{"compound": "HgInPTe", "space_group": "R3m", "system": "(10-10) biaxial strain, ε = +3%", "method": "r2SCAN meta-GGA", "c-axis lattice parameter [Å]": 22.75, "mass density [g/cc]": 6.322, "average nearest-neighbor distance [Å]": 2.628, "shortest P–neighbor distance in the first coordination shell [Å]": 2.516, "longest P–X distance (X = first-shell neighbor) [Å]": 2.649, "relative change in the (10-10) interplanar spacing [%]": -2.485}
{"compound": "W3Rh", "space_group": "Pm-3n", "method": "AM05", "V/N [Å³/atom]": 15.0}
{"compound": "Hf6Al3CN2", "space_group": "C2/m", "method": "r²SCAN+D3(BJ)", "theoretical VBM–CBM gap [eV]": 0.00}
{"compound": "InGaAl2N4", "space_group": "I-42m", "system": "+1.2% biaxial strain in the (001) plane", "method": "r2SCAN meta-GGA", "unit-cell edge length a [Å]": 4.620, "c-axis lattice parameter [Å]": 8.935, "mass density [g/cc]": 5.129, "average nearest-neighbor distance [Å]": 1.950, "shortest Al–neighbor distance in the first coordination shell [Å]": 1.916, "longest Al–X distance (X = first-shell neighbor) [Å]": 1.916}